DFT results

Task: estimate the HSE06 result for N on O's site near the interface of Al2O3 on Al0.25Ga0.75N(0001) (1.1 Å into the amorphous Al2O3 from interface 2, the N face, (000-1), of Al0.25Ga0.75N against Al2O3, at a site bonded to 3 Al) (remark: one site in one model; this method missed its lab check; includes rebonding).
Answer: mass-weighted structural difference between the equilibrium geometries in charge states +1 and 0 5.1 amu^½ Å

Task: estimate the HSE06 result for interstitial O near the interface of amorphous HfO2 on amorphous SiO2 (4.0 Å into the amorphous SiO2 from interface 1, bonded to 2 O at charge +2, bonded to 3 Hf at charge -2) (remark: one site in one model; a metastable level; the defect moves or rebonds away from this site; its depth differs with its charge; this method missed its lab check; includes rebonding).
Answer: mass-weighted structural difference between the equilibrium geometries in charge states 0 and -1 24.5 amu^½ Å

Task: estimate the HSE06 result for Ge on Si's site near the interface of HfO2/SiO2 on Si(001) (0.7 Å into the amorphous SiO2 from interface 2, the first interface of SiO2 with HfO2, at a site bonded to 4 O) (remark: one site in one model; includes a wider rearrangement of the stack; not converged with the cell's size; this method missed its lab check; includes rebonding).
Answer: mass-weighted structural difference between the equilibrium geometries in charge states 0 and -2 18.2 amu^½ Å

Q: What does HISS give for C on O's site next to La on Hf's site in monoclinic HfO2 [P21/c] (on the O site with 3 Hf neighbours at a mean 2.08 Å, net spin 1 μB at charge +2 and 2 μB at charge +1, in a metastable form at charge +2) (remark: it has rearranged away from the named sites; one charge is never the lowest (negative U))?
A: The generalised configuration coordinate offset ΔQ between the +2 and +1 charge states is 3.11 amu^½ Å and the largest atomic displacement between the +2 and +1 charge states is 0.18 angstrom.

Task: estimate the r2SCAN result for an antimony vacancy defect (Vac_Sb) in cubic GaSb (total magnetic moment 0 μB for q = +1 and 1 μB for q = 0) (remark: one charge is never the lowest (negative U)).
Answer: generalised configuration coordinate offset ΔQ between the +1 and 0 charge states 6.79 amu^½ Å and largest atomic displacement between the +1 and 0 charge states 0.72 angstrom

Task: estimate the DD-r²SCAN result for rhodium at the gallium position (Rh_Ga) in zinc blende GaP [F-43m, no. 216] (total magnetic moment 0 μB for q = +2 and 1 μB for q = +1).
Answer: generalised configuration coordinate offset ΔQ between the +2 and +1 charge states 1.99 amu^½ Å and largest atomic displacement between the +2 and +1 charge states 0.13 angstrom

Q: What does HISS give for chromium at the zinc position (Cr_Zn) in zinc blende ZnS [F-43m, no. 216] (total magnetic moment 3 μB for q = +1 and 4 μB for q = 0)?
A: The generalised configuration coordinate offset ΔQ between the +1 and 0 charge states is 2.50 amu^½ Å and the largest atomic displacement between the +1 and 0 charge states is 0.19 angstrom.

Q: What does HSE06 give for carbon at the nitrogen position (C_N) in sinoite (Si2N2O) (total magnetic moment 1 μB for q = 0 and 0 μB for q = -1)?
A: The generalised configuration coordinate offset ΔQ between the 0 and -1 charge states is 1.20 amu^½ Å and the largest atomic displacement between the 0 and -1 charge states is 0.12 angstrom.

Q: What does DD-r²SCAN give for substitutional carbon adjacent to substitutional antimony (C_Si–Sb_Si) in c-Si (total magnetic moment 0 μB for q = +1 and 1 μB for q = 0) (remark: the pair isn't bound at some charges)?
A: The generalised configuration coordinate offset ΔQ between the +1 and 0 charge states is 2.19 amu^½ Å and the largest atomic displacement between the +1 and 0 charge states is 0.34 angstrom.

Task: estimate the HSE06 result for niobium at the aluminum position (Nb_Al) in alpha-Al2O3 [R-3c, no. 167] (total magnetic moment 0 μB for q = +2 and 1 μB for q = +1).
Answer: generalised configuration coordinate offset ΔQ between the +2 and +1 charge states 1.15 amu^½ Å and largest atomic displacement between the +2 and +1 charge states 0.10 angstrom

Q: What does DD-r²SCAN give for an interstitial hydrogen atom adjacent to an interstitial hydrogen atom (H_i–H_i) in beta-Si3N4 (total magnetic moment 0 μB for q = +2 and 1 μB for q = +1) (remark: one charge is never the lowest (negative U); the pair isn't bound at some charges)?
A: The generalised configuration coordinate offset ΔQ between the +2 and +1 charge states is 1.95 amu^½ Å and the largest atomic displacement between the +2 and +1 charge states is 1.42 angstrom.

Task: estimate the r2SCAN result for nickel at the boron position (Ni_B) in cubic BAs (total magnetic moment 3 μB for q = 0 and 2 μB for q = -1).
Answer: generalised configuration coordinate offset ΔQ between the 0 and -1 charge states 1.88 amu^½ Å and largest atomic displacement between the 0 and -1 charge states 0.13 angstrom

Task: estimate the HSE06 result for interstitial H near SiO2 on polar GaN faces (1.5 Å into the amorphous SiO2 from interface 1, the Ga face, (0001), of GaN against SiO2, bonded to 1 O at charge +1, bonded to 1 Ga at charge -1) (remark: one site in one model; this method missed its lab check; includes rebonding).
Answer: mass-weighted structural difference between the equilibrium geometries in charge states +1 and -1 5.8 amu^½ Å

Task: estimate the DD-r²SCAN result for Ta on Hf's site in HfZrO4 [Pc] (net spin 0 μB at charge +1 and 1 μB at charge 0).
Answer: generalised configuration coordinate offset ΔQ between the +1 and 0 charge states 1.58 amu^½ Å and largest atomic displacement between the +1 and 0 charge states 0.11 angstrom

Q: What does DD-r²SCAN give for technetium at the tin position (Tc_Sn) in tetragonal rutile SnO2 (total magnetic moment 1 μB for q = +2 and 2 μB for q = +1)?
A: The generalised configuration coordinate offset ΔQ between the +2 and +1 charge states is 1.43 amu^½ Å and the largest atomic displacement between the +2 and +1 charge states is 0.08 angstrom.

Q: What does HSE06 give for substitutional phosphorus adjacent to substitutional phosphorus (P_Ge–P_Ge) in diamond-cubic Ge [Fd-3m, no. 227] (total magnetic moment 1 μB for q = +1 and 0 μB for q = 0) (remark: the pair isn't bound at some charges)?
A: The generalised configuration coordinate offset ΔQ between the +1 and 0 charge states is 2.67 amu^½ Å and the largest atomic displacement between the +1 and 0 charge states is 0.13 angstrom.

Q: What does r2SCAN give for copper at the silicon position (Cu_Si) in zinc blende Si0.5Ge0.5 (ordered alloy, total magnetic moment 1 μB for q = 0 and 0 μB for q = -1) (remark: the spin is unsure)?
A: The generalised configuration coordinate offset ΔQ between the 0 and -1 charge states is 4.21 amu^½ Å and the largest atomic displacement between the 0 and -1 charge states is 0.18 angstrom.

Task: estimate the HSE06 result for interstitial O near the HfO2/Si(001) interface (6.5 Å into the amorphous HfO2 from interface 1, the upper (001) face of Si against HfO2, bonded to 3 Hf + 1 O at charge 0, bonded to 3 Hf at charge -2) (remark: one site in one model; one charge is only metastable; includes a wider rearrangement of the stack; its depth differs with its charge; this method missed its lab check; includes rebonding).
Answer: mass-weighted structural difference between the equilibrium geometries in charge states 0 and -2 35.2 amu^½ Å

Q: What does r2SCAN give for interstitial Zr in monoclinic ZrO2 [P21/c] (net spin 1 μB at charge +3 and 0 μB at charge +2)?
A: The generalised configuration coordinate offset ΔQ between the +3 and +2 charge states is 2.14 amu^½ Å and the largest atomic displacement between the +3 and +2 charge states is 0.14 angstrom.

Task: estimate the HISS result for lead at the zinc position (Pb_Zn) in wurtzite ZnO [P63mc, no. 186] (total magnetic moment 0 μB for q = +2 and 1 μB for q = +1).
Answer: generalised configuration coordinate offset ΔQ between the +2 and +1 charge states 1.70 amu^½ Å and largest atomic displacement between the +2 and +1 charge states 0.18 angstrom

Q: What does HSE06 give for nitrogen on the oxygen site near the interface of a-Al2O3 on a-InGaZnO4 (at a depth of 0.4 Å in amorphous Al2O3 from interface 2, with 2 Al and 2 In nearest neighbors) (remark: one site in one model; includes a wider rearrangement of the stack; this method missed its lab check; includes rebonding)?
A: The mass-weighted structural difference between the equilibrium geometries in charge states +2 and -1 is 20.9 amu^½ Å.

Q: What does DD-r²SCAN give for substitutional gold (Au_C) in diamond (C) (total magnetic moment 3 μB for q = 0 and 2 μB for q = -1)?
A: The generalised configuration coordinate offset ΔQ between the 0 and -1 charge states is 1.37 amu^½ Å and the largest atomic displacement between the 0 and -1 charge states is 0.09 angstrom.

Q: What does r2SCAN give for calcium at the aluminum position adjacent to an interstitial hydrogen atom (Ca_Al–H_i) in 2H-AlN (total magnetic moment 1 μB for q = -1 and 0 μB for q = -2) (remark: one charge is never the lowest (negative U); the pair isn't bound at some charges)?
A: The generalised configuration coordinate offset ΔQ between the -1 and -2 charge states is 1.52 amu^½ Å and the largest atomic displacement between the -1 and -2 charge states is 0.24 angstrom.

Task: estimate the HSE06 result for Ga_i near the a-HfO2/a-In3GaZn2O8 interface (0.0 Å into the amorphous In3GaZn2O8 from interface 2, bonded to 4 O at charge +3, bonded to 1 Ga + 3 O at charge +1) (remark: one site in one model; one charge is only metastable; the glass itself may hold the carrier; includes a wider rearrangement of the stack; not converged with the cell's size; this method missed its lab check; includes rebonding).
Answer: mass-weighted structural difference between the equilibrium geometries in charge states +3 and +1 30.2 amu^½ Å

Q: What does DD-r²SCAN give for yttrium at the calcium position (Y_Ca) in fluorite CaF2 (total magnetic moment 0 μB for q = +1 and 1 μB for q = 0) (remark: one charge is never the lowest (negative U))?
A: The generalised configuration coordinate offset ΔQ between the +1 and 0 charge states is 2.70 amu^½ Å and the largest atomic displacement between the +1 and 0 charge states is 0.19 angstrom.

Task: estimate the DD-r²SCAN result for tin at the indium position adjacent to an indium vacancy defect (Sn_In–Vac_In) in bixbyite In2O3 [Ia-3, no. 206] (In sites: CN = 6 to O, d_avg = 2.18 Å, and CN = 6 to O, d_avg = 2.19 Å, M = 2 μB (q = +2), 1 μB (q = +1)).
Answer: generalised configuration coordinate offset ΔQ between the +2 and +1 charge states 2.99 amu^½ Å and largest atomic displacement between the +2 and +1 charge states 0.17 angstrom

Q: What does HISS give for Au on Ti's site in rutile TiO2 [P42/mnm] (net spin 0 μB at charge +1 and 1 μB at charge 0) (remark: one charge is never the lowest (negative U); depends on the cell's size; a lower state was found)?
A: The generalised configuration coordinate offset ΔQ between the +1 and 0 charge states is 1.42 amu^½ Å and the largest atomic displacement between the +1 and 0 charge states is 0.16 angstrom.

Q: What does HSE06 give for interstitial H near the GeO2/Ge(001) interface (depth of 0.3 Å in amorphous GeO2 from interface 2, 1 O neighbor(s) in charge state +1, 1 Ge neighbor(s) in charge state -1) (remark: one site in one model; one charge is only metastable; its rebonding leaves an atom further out short of a bond; this method missed its lab check; includes rebonding)?
A: The mass-weighted structural difference between the equilibrium geometries in charge states +1 and -1 is 19.0 amu^½ Å.

Task: estimate the HISS result for tungsten at the indium position (W_In) in cubic InP [F-43m, no. 216] (total magnetic moment 2 μB for q = +1 and 1 μB for q = 0).
Answer: generalised configuration coordinate offset ΔQ between the +1 and 0 charge states 1.39 amu^½ Å and largest atomic displacement between the +1 and 0 charge states 0.04 angstrom

Task: estimate the HISS result for C on O's site in hexagonal La2O3 [P-3m1] (net spin 1 μB at charge +1 and 2 μB at charge 0, in a metastable form at charge 0) (remark: one charge is never the lowest (negative U)).
Answer: generalised configuration coordinate offset ΔQ between the +1 and 0 charge states 4.40 amu^½ Å and largest atomic displacement between the +1 and 0 charge states 0.34 angstrom

Task: estimate the HSE06 result for a single oxygen vacancy near the interface between (100)-oriented orthorhombic Hf0.5Zr0.5O2 and the amorphous Al2O3 beneath it (a-Al2O3 side, 2.3 Å from interface 1, site with 3 Al nearest neighbors) (remark: one site in one model; a lower structure may be missing; this method missed its lab check; includes rebonding).
Answer: mass-weighted structural difference between the equilibrium geometries in charge states +2 and 0 11.6 amu^½ Å

Task: estimate the HSE06 result for interstitial H near the interface of SiO2 on Si(001) under 1.5% biaxial tension (1.2 Å into the amorphous SiO2 from interface 1, bonded to 1 Si at charge +1, bonded to 1 H at charge -1) (remark: one site in one model; one charge is only metastable; includes a wider rearrangement of the stack; its rebonding leaves an atom further out short of a bond; the defect moves or rebonds away from this site; not converged with the cell's size; its depth differs with its charge; this method missed its lab check; includes rebonding).
Answer: mass-weighted structural difference between the equilibrium geometries in charge states +1 and -1 11.9 amu^½ Å